crystal; space group; system; functional; remark; result
HfZrO4; Pc; W on Hf's site next to a vacancy of Hf, polar orthorhombic phase, Hf and Zr in alternate (001) planes, charge -3, spin 1/2, about C1 symmetry, nucleus: Zr with 7 O at 2.04 to 2.27 Å, 3.49 Å from the atom with the most spin; DD-PBE0 on HSE06 geometries; not checked against measurements; C_Q(⁹¹Zr) 22.7 MHz
monoclinic ZrO₂; P2₁/c, monoclinic; substitutional Y on the Zr site complexed with substitutional Y on the Zr site, charge -1, spin 1/2, about C1 symmetry, nucleus: Zr with 7 O at 2.06 to 2.24 Å, 2.12 Å from the atom with the most spin; PBEsol on HSE06 geometries; this charge is never the stable one; "C_Q(⁹¹Zr) -16.8 MHz; spin density integrated over the atom's Voronoi cell -0.014 electrons"